Relaxed structures from a DFT study of Ba on Hf's site next to F on O's site in HfO2 (P21/c); on the O site with 3 Hf at 2.04 to 2.14 Å

They can include metastable forms, forms that only their symmetry keeps from distorting, and reference structures, such as a clean host or a free molecule. Many lattices were held, and may come from another functional. Learned potentials proposed many of the starting structures, and made any amorphous part.

A supercell with the defect (1 Ba, 1 F, 47 Hf and 95 O atoms, charge -1), relaxed in r2SCAN:
144
Lattice="-4.2489 10.3633 -5.2169 4.2489 10.3633 5.2169 11.0918 -5.1816 -5.2374" pbc="T T T"
Hf 7.722 5.426 -8.908
O 6.146 6.539 -7.891
O 6.649 3.851 -7.736
O 6.646 9.038 -7.703
O 8.414 0.891 -7.046
O 3.361 6.006 -7.004
O 8.469 11.231 -7.019
O 8.417 5.978 -6.934
Hf 5.074 10.156 -6.752
Hf 5.097 4.965 -6.745
Hf 7.273 2.403 -6.313
Hf 2.226 7.518 -6.292
Hf 7.292 7.562 -6.313
O 8.992 -1.741 -6.062
O 9.026 8.623 -6.077
O 3.928 3.432 -6.022
O 9.015 3.445 -6.045
O -1.152 8.606 -6.046
O 3.933 8.617 -6.043
O 10.82 1.35 -5.379
O 5.75 11.622 -5.351
O 10.831 11.622 -5.365
O 5.719 1.268 -5.325
O 0.636 6.416 -5.328
O 5.723 6.432 -5.32
O 10.817 6.446 -5.343
O 0.66 11.531 -5.294
O 10.689 -4.031 -5.206
O 6.222 3.93 -5.122
O 1.157 9.058 -5.111
O 6.226 9.119 -5.115
O 11.092 -1.051 -5.035
O 8.037 1.739 -4.416
O 2.949 6.922 -4.387
O 8.017 6.958 -4.385
O 2.954 12.085 -4.404
O 8.044 12.118 -4.414
Hf 9.773 2.813 -4.164
Hf 9.76 7.991 -4.152
Hf 4.664 13.164 -4.158
Hf 9.778 13.194 -4.162
Hf 9.738 -2.38 -4.135
Hf 4.639 2.805 -4.12
Hf -0.472 7.998 -4.126
Hf 4.681 7.99 -4.144
O -2.071 12.044 -4.142
Hf -0.401 13.159 -4.073
Hf 6.877 0.236 -3.702
Hf 11.953 0.25 -3.704
Hf 1.73 5.4 -3.719
Hf 6.886 5.397 -3.72
Hf 11.981 5.39 -3.712
Hf 1.779 10.567 -3.685
Hf 6.881 10.59 -3.717
Hf 11.929 10.584 -3.736
Hf 6.872 15.752 -3.714
O 8.616 4.349 -3.464
O 8.605 9.531 -3.456
O 8.561 -0.857 -3.413
O 3.45 4.305 -3.409
O -1.646 9.467 -3.394
O 3.507 9.502 -3.444
O 3.546 14.704 -3.423
O 8.602 14.694 -3.433
O 0.43 4.091 -2.765
O 5.313 11.698 -2.754
O 5.268 1.321 -2.701
O 10.397 1.346 -2.735
O 5.328 6.531 -2.732
O 10.409 6.517 -2.741
O 0.179 6.598 -2.715
O 0.239 11.685 -2.677
O 10.371 11.718 -2.733
O 5.315 16.875 -2.724
O 5.844 -1.369 -2.504
O 10.909 3.843 -2.526
O 5.827 3.857 -2.542
O 5.815 9.027 -2.515
O 10.868 9.029 -2.514
O 0.7 9.058 -2.506
O 0.678 14.216 -2.486
O 5.829 14.194 -2.527
F 2.524 0.539 -1.8
O 7.584 0.865 -1.793
O 7.608 6.02 -1.802
O 12.721 6.044 -1.82
O 2.533 11.237 -1.805
O 7.601 11.21 -1.789
O 2.526 16.407 -1.786
O 2.45 5.943 -1.748
Hf 4.231 10.141 -1.557
Hf 4.37 -0.316 -1.517
Hf -0.992 5.015 -1.54
Hf 4.287 5.008 -1.538
Hf 9.338 4.956 -1.545
Hf -0.909 10.147 -1.517
Hf 9.336 10.159 -1.535
Hf -0.902 15.332 -1.542
Hf 4.252 15.321 -1.539
Ba 1.401 2.587 -1.17
Hf 6.405 2.408 -1.065
Hf 11.559 2.39 -1.101
Hf 6.46 7.549 -1.108
Hf 1.315 7.562 -1.106
Hf 11.539 7.556 -1.114
Hf 1.311 12.725 -1.085
Hf 6.441 12.744 -1.106
Hf 1.334 17.917 -1.09
O 8.2 3.415 -0.858
O 3.607 3.331 -0.804
O 13.285 3.47 -0.832
O 3.066 8.615 -0.838
O 8.177 8.622 -0.848
O 3.039 13.824 -0.83
O 4.897 11.602 -0.183
O 4.876 6.447 -0.111
O 9.965 6.426 -0.136
O 5.387 14.267 0.044
O 10.49 3.933 0.083
O 0.247 9.13 0.092
O 5.36 9.087 0.074
O 10.47 9.124 0.095
O 0.214 14.293 0.09
O 0.297 19.447 0.095
O 5.629 3.958 0.184
O 2.044 6.924 0.807
O 7.195 6.922 0.792
O 12.229 6.945 0.82
O 2.046 12.064 0.778
O 2.067 17.253 0.804
O 7.148 12.091 0.88
Hf 3.744 13.182 1.04
Hf 3.768 7.972 1.083
Hf 8.926 7.977 1.059
Hf 5.971 10.508 1.421
Hf 6.049 5.412 1.531
O 2.615 4.344 1.734
O 2.587 9.46 1.798
O 7.777 9.489 1.767
O 2.422 14.597 1.798
O 4.376 11.566 2.312
O 4.438 6.513 2.499
O 4.949 9.01 2.69
Hf 3.378 10.174 3.696
